| compound | space group | case | method | remark | isotropic ²⁹Si hyperfine parameter A_iso [MHz] | axial spin-dipolar term b of the ²⁹Si A-tensor (A∥ = a_iso + 2b) [MHz] |
|---|---|---|---|---|---|---|
| diamond cubic Si | Fd-3m | Au on Si's site next to interstitial O, charge 0, spin 1/2, about Cs symmetry, nucleus: Si with 1 O at 1.62 Å, 2 Si at 2.33 Å and 1 Au at 2.42 Å, 3.99 Å from the atom with the most spin | DD-PBE0 on HSE06 geometries | the isotropic part lacks core polarization | 10.3 | 0.72 |